D022 Al3Ti (space group I4/mmm, No. 139), point defect Au(Al) (site 1 of 2), 1 in every 27 substituted | vdW-DF2 (remark: doubtful: it includes the strain energy of another functional's geometry) | substitution energy 0.91 eV
ThSi2-type YSi2 (space group I41/amd), Cd substituting for Y, 1 in 18 | hybrid DFT (HSE06) | substitution energy 3.91 eV
orthorhombic O4SrY2 (space group Cmcm, No. 63), point defect Ba(Sr), 1 in every 4 substituted | MACE-MPA-0 (machine-learned potential) | substitution energy 0.62 eV
YAg6Al4 (space group P-6m2), Au substituting for Ag (11-fold site), 1 in 18 | PET-OMAD-S (machine-learned potential) | substitution energy -0.69 eV
rhombohedral Al3Ca2Pd (space group R-3m, No. 166), point defect In(Al), 1 in every 12 substituted | PET-OMat-S (machine-learned potential) | substitution energy 0.13 eV
orthorhombic Al2Ca2O5 (space group Ima2, No. 46), point defect Y(Ca), 1 in every 8 substituted | r2SCAN+D3(BJ) | substitution energy 0.80 eV
Ca2SnO4 (space group Pbam), Na substituting for Ca, 1 in 8 | PET-OMat-S (machine-learned potential) | substitution energy 4.30 eV
Nb3CN2 (space group P21), H substituting for N (site 1 of 2), 1 in 8 | DFT (r2SCAN) | substitution energy 2.60 eV
monoclinic Hf4N8Nb3Ta (space group Pm, No. 6), point defect W(Hf) (site 3 of 4), 1 in every 8 substituted | PET-MAD-S 1.6 (machine-learned potential) | substitution energy 3.50 eV
Mg4Ir2GeSi (space group P-6m2), Bi substituting for Ge, 1 in 4 | rev-vdW-DF2 (remark: doubtful: it includes the strain energy of another functional's geometry) | substitution energy 1.94 eV
YVO4 (space group C2/c), Nb substituting for Y, 1 in 4 | DFT (r2SCAN) | substitution energy 4.27 eV
tetragonal Ag2AlZn5 (space group I4/mmm, No. 139), point defect Li(Zn) (next to 4 Ag, 2 Al and 6 Zn), 1 in every 20 substituted | r2SCAN+SOC (remark: doubtful: it includes the strain energy of another functional's geometry) | substitution energy -0.79 eV
tetragonal Ir3Si (space group I4/mcm, No. 140), point defect Rh(Ir) (13-fold site), 1 in every 24 substituted | hybrid DFT (HSE06) (remark: doubtful: it includes the strain energy of another functional's geometry) | substitution energy -0.15 eV
Hf2Fe2Zn (space group P4/mbm), Co substituting for Fe, 1 in 12 | hybrid DFT (HSE06) (remark: doubtful: it includes the strain energy of another functional's geometry) | substitution energy -0.66 eV
rhombohedral Sb3Se4 (space group R-3m, No. 166), point defect P(Se) (3-fold site), 1 in every 16 substituted | SevenNet-l3i5 (machine-learned potential) (remark: doubtful: it includes the strain energy of another functional's geometry) | substitution energy 0.27 eV
tetragonal AsAuPd5 (space group P4/mmm, No. 123), point defect Pt(Pd) (11-fold site), 1 in every 20 substituted | vdW-DF-C09 (remark: doubtful: it includes the strain energy of another functional's geometry) | substitution energy 0.25 eV